With r2SCAN meta-GGA, we obtain for Ni2HfN [Cmcm, no. 63] (remark: the magnetic order is undecided) a largest atomic moment of 0.47 μB, a magnetisation of 0.25 T, a size of the spin polarisation at Fermi level of 27 % and a lead of parallel spins over the best other order of 2 meV per magnetic atom.